- bare, unpassivated (0001) surface of the α polymorph of Al$_{2}$O$_{3}$, surface Al atom (bonded to 3 O, and to O of the adsorbate; 0.3 Å above the adsorbate-free surface's top heavy atom) beside intact adsorbed iPrOH, adsorbed at an areal density of 0.73/nm²: PBEsol ΔSCF on r2SCAN+rVV10 geometries (remark: its calibration, in a metal, may not carry over) core-level Al 2p3/2 binding energy (from the vacuum level of the adsorbate-free surface, calibrated to one measured line) 78.47 eV